{"compound": "ordered CoGe0.5Si0.5", "space_group": "No. 146", "system": "neutral cobalt vacancy (VCo) (site 3 of 4), 32 atoms/cell", "method": "DFT (r2SCAN)", "average outward relaxation of the first-neighbor shell around the defect [Å]": -0.039, "largest displacement magnitude among host-lattice atoms [Å]": 0.101}
{"compound": "PtNiSi2", "space_group": "No. 11", "method": "DFT (PBEsol)", "K0 [GPa]": 193}
{"compound": "Hf2NbC3", "space_group": "No. 164", "system": "neutral niobium antisite on the hafnium site (NbHf), 24 atoms/cell", "method": "LAK", "D(E) averaged from about 0.4 eV below to about 0.4 eV above EF [states/eV per atom]": 0.236}
{"compound": "Y5Ir3", "space_group": "No. 9", "system": "neutral iridium antisite on the yttrium site (IrY) (5-fold site), in the yttrium-rich limit, using a cell of 32 atoms", "method": "SevenNet-0 (machine-learned potential)", "defect formation enthalpy ΔHf [eV]": 3.36}
{"compound": "Ca3FeN3", "space_group": "No. 63", "system": "(001) surface, d_slab = 7.4 Å", "method": "MS1", "ionisation energy [eV]": 3.09}
{"compound": "gallium", "space_group": "No. 63", "system": "(110) surface, d_slab = 10.5 Å", "method": "MACE-MPA-0 (machine-learned potential)", "specific surface energy [J/m^2]": 0.42, "lab value": "Ga (Cmce): mean surface energy = 0.767 J/m² (283 to 293 K)"}
{"compound": "La3Cu4P4", "space_group": "Immm", "system": "neutral La vacancy (14-fold site), 33-atom cell, from the pure elements", "method": "DFT (PBEsol)", "defect formation enthalpy ΔHf [eV]": 3.42}
{"compound": "Sr2La4Sn3O2", "space_group": "No. 139", "system": "neutral strontium antisite on the lanthanum site (SrLa), 33 atoms/cell", "method": "DFT (PBEsol)", "calculated gap between the highest occupied and lowest unoccupied levels [eV]": 0.000}
{"compound": "NiAgAl3", "space_group": "R3m", "system": "(11-20) surface, 4.2 Å film", "method": "hybrid DFT (HSE06)", "remark": "doubtful: it includes the strain energy of another functional's geometry", "specific surface energy [J/m^2]": 1.16}
{"compound": "ordered Cd0.5Zn0.5Te", "space_group": "No. 26", "system": "(110) surface, d_slab = 7.7 Å", "method": "HSE12", "electron affinity χ [eV]": 3.32}
{"compound": "ordered SnGe1.5Si0.5N4", "space_group": "No. 44", "system": "neutral tin vacancy (VSn), 28-atom supercell, referenced to the pure elements", "method": "WC", "remark": "doubtful: it includes the strain energy of another functional's geometry", "defect formation enthalpy ΔHf [eV]": 5.93}
{"compound": "Y8PtGe3Te4", "space_group": "R-3m", "system": "neutral Ge vacancy, 32-atom cell, from the pure elements", "method": "PET-OMat-S (machine-learned potential)", "defect formation enthalpy ΔHf [eV]": 2.40}